Computed values

When Nb_i in amorphous Ru80P20 (inserted into the largest voids, then relaxed, average over sites) is calculated with RPBE on r2SCAN geometries (remark: not checked against measurements; a learned potential made the glass), the dissolution energy relative to bulk Nb is -0.35 eV. When a native oxygen interstitial in hexagonal La2O3 [P-3m1] (total magnetic moment 1 μB for q = -1 and 0 μB for q = -2) is calculated with DFT-r2SCAN (remark: one charge is never the lowest (negative U); from an extrapolated curve; such barriers missed their lab check, and real ones can be far lower), the Marcus barrier for electron capture in charge state -1 is 1.09 eV. When an O atom (bonded to 2 In and 1 Ga; 2.72 Å from the defect) at an O vacancy holding one H (charge -1; as H on metal; the missing O was bonded to 2 Ga; nearest metals Ga at 1.4 Å, Ga at 1.7 Å, Ga at 2.6 Å, In at 2.9 Å and In at 3.5 Å) in amorphous In-Ga oxide (In:Ga = 1:2) is calculated with LAK on r2SCAN geometries (remark: such values missed their lab check; a learned potential made the glass; metals trap two of the electrons, and in HSE06 such forms are almost never as stable as charge +1), the ¹⁷O quadrupole coupling constant (C_Q) is 4.95 MHz. When a Ga atom (bonded to 5 O; 2.77 Å from the defect) at interstitial H (charge -1; as a hydroxyl; nearest metals Ga at 2.5 Å, Zn at 2.5 Å, Zn at 2.5 Å, Zn at 2.6 Å and Ga at 2.7 Å) in amorphous gallium-zinc oxide (2:1 Ga:Zn) is calculated with HSE06 on r2SCAN geometries (remark: such values missed their lab check; a learned potential made the glass; metals trap two of the electrons; includes a lasting rearrangement of the glass), the nuclear quadrupole coupling constant C_Q of ⁷¹Ga is -8.8 MHz. When the reaction H2O2* → OOH* + H* on Rh(111) precovered with 9.9 CO per nm² (1.01 nm² cell) is calculated with r2SCAN+rVV10//rev-vdW-DF2 (remark: the same calculation in rev-vdW-DF2 missed its lab check on clean surfaces' barriers; the slab's lower magnetic state isn't used; the clean surface's value is doubtful), the difference in gas-referenced transition-state energy between the covered and clean surfaces (covered − clean) is 0.44 eV. When an O atom (bonded to 3 Ga; 3.28 Å from the defect) at interstitial H (charge -1; as a hydroxyl; nearest metals Ga at 2.4 Å, In at 2.5 Å, In at 2.6 Å, Ga at 3.1 Å and In at 3.2 Å) in amorphous indium-gallium oxide (1:1 In:Ga) is calculated with DFT-r2SCAN (remark: such values missed their lab check; a learned potential made the glass; metals trap two of the electrons, and in HSE06 such forms are almost never as stable as charge +1; includes a lasting rearrangement of the glass), the ¹⁷O quadrupole coupling constant (C_Q) is 4.90 MHz and the asymmetry parameter of the nuclear quadrupole interaction is 0.26. We ran r2SCAN on r2SCAN+rVV10 geometries on intact adsorbed Si(nPr)Cl3 on hydroxylated monoclinic ZrO2(-111), with 4.5 bridging OH per nm² (coverage 0.75 per nm²) (remark: partly dissociated, with a bond stretched by over 18%; at best metastable, as a reacted form is lower; a bond of the surface opens) and found that its vacuum-level shift upon adsorption (vs. the adsorbate-free surface) is 0.41 eV. We ran DD-RSH-CAM on an interstitial titanium atom in ordered Ga0.75Al0.25P [P-43m] (ordered phase of the alloy) (remark: this charge state isn't settled) and found that its nearest-neighbor Ti-P distance (charge state +3) is 2.39 angstrom, its nearest-neighbor Ti-Ga distance (charge state +2) is 2.61 angstrom, its nearest-neighbor Ti-Ga distance (charge state +1) is 2.58 angstrom and its nearest-neighbor Ti-Ga distance (charge state 0) is 2.56 angstrom. When the pre-reaction complex of the gas-phase ligand exchange PtH(CH3)(CO)2 + AlH3 → PtH2(CO)2 + AlH2(CH3) (spin multiplicity 1) is calculated with ωB97X-D3(BJ), the Pt–C distance (bond broken in the reaction) is 2.08 angstrom, the Mayer bond order for the platinum–carbon bond that undergoes cleavage in the reaction is 0.84, the Al–H distance (bond broken in the reaction) is 1.60 angstrom, the Mayer bond order for the aluminum–hydrogen bond that undergoes cleavage in the reaction is 0.90, the Pt-H internuclear distance for the bond formed in going from reactants to products is 3.11 angstrom and the Mayer bond index of the Pt-H bond that the reaction creates is 0.04. When a chromium substitutional on aluminum in luzonite Ga0.75Al0.25As (ordered structure, atoms exchanged with the bulk elements) is calculated with DFT-HSE06 (remark: a hybrid suits this metal reservoir poorly; not checked against measurements), the defect formation energy with EF halfway between the VBM and CBM is 1.74 eV, the energetically most favorable charge state, Fermi level halfway between VBM and CBM is -1 e, the formation energy (charge +1, Fermi level at VBM) is 1.63 eV, the formation energy (charge 0, Fermi level at VBM) is 1.83 eV and the formation energy (charge -1, Fermi level at VBM) is 2.57 eV. We ran rev-vdW-DF2 on an adatom of Au on free-standing monolayer WS2 (2H) under 2% biaxial tension (remark: not checked against measurements) and found that its binding energy of the free neutral atom to the sheet (positive if bound) is 0.84 eV. We ran PW6B95-D3(BJ)//ωB97X-D3(BJ) on the gas-phase oxidative addition NbHCp2 + NH3 → NbH2(NH2)Cp2 (remark: the same calculation in ωB97M-V missed its lab check on transition metals' reaction enthalpies) and found that its ΔH_rxn at 298 K is -40.9 kJ mol⁻¹. When the aqueous cleavage of the Si-O bond of Si(OSiH3)(OH)F-OSiH3 (a cluster model of SiO2) by F⁻ with NH4⁺ (3 further explicit waters, etchant at 1 mol/L, its parts already together, associative path) is calculated with ωB97M-V/SMD//B3LYP-D4 (remark: this method missed its lab check), the electronic energy change from the isolated reactants to the product complex is -69.2 kJ mol⁻¹. We ran r2SCAN+rVV10 on a HfO2(001) thin-film capacitor (monoclinic P21/c phase, Rh(110) electrodes, short-circuited) (8 cation planes thick, clamped to the polar phase's lattice, twofold axis a along the polar phase's long axis, fcc Rh strained to fit the film, abrupt single-domain model, at the wider of its two interfaces) (remark: not checked against measurements) and found that its interface distance d from the film's terminal cations to the electrode's first atomic layer is 2.60 angstrom, its rumpling of the electrode's first atomic plane is 0.23 angstrom, its electrode Bader charge (half nearest the interface) is 0.05 e/nm², its average Bader charge per O atom in the film's outermost O layer is -1.20 e and its maximum protrusion of film oxygen beyond the film's outermost cations is 1.16 angstrom. When gaseous ZrCl3(NHtBu) (name: (tert-butylamido)trichlorozirconium) is calculated with binary-encounter-Bethe (BEB) theory on G0W0 levels//ωB97X-D3(BJ) (remark: not checked against measurements), the electron-impact ionization rate constant (Maxwellian EEDF, Te = 2 eV) is 5.1e-16 m³/s, the electron-impact ionization rate constant (Maxwellian EEDF, Te = 3 eV) is 4.9e-15 m³/s, the electron-impact ionization rate constant (Maxwellian EEDF, Te = 5 eV) is 3.6e-14 m³/s and the electron-impact ionization rate constant (Maxwellian EEDF, Te = 10 eV) is 1.9e-13 m³/s. When a complex of a substitutional germanium impurity and an interstitial fluorine atom in diamond cubic Si (net magnetization 1 μB (q = 0), 0 μB (q = -1), metastable geometry for q = -1) is calculated with DFT-HSE06 (remark: one charge is never the lowest (negative U); it has rearranged away from the named sites; the pair isn't bound at some charges; one charge would lose its carrier to a band), the (0/−1) charge transition level above the VBM is 1.18 eV and the (0/−1) charge transition level below the CBM is -0.04 eV.